First-principles data

Compound & Case & Functional & Remark & Core-level C 1s binding-energy shift (relative to C bonded to 3 H and C in gaseous SiMe3(NEt2)) [eV] \\
\hline
α-cristobalite SiO$_{2}$(101) slab with single (Q3) silanols at a coverage of 4.9 nm⁻² & C atom (in C6H16NSi; bonded to 3 H and C; one of 2 alike) of the adsorbed product of the step O-H* + SiMe3(NEt2) → O-SiMe2(NEt2)* + CH4, 0.61 nm⁻² coverage & HSE06 ΔSCF on r²SCAN+rVV10 geometries & not checked against measurements; the product may have lower forms & 0.13 \\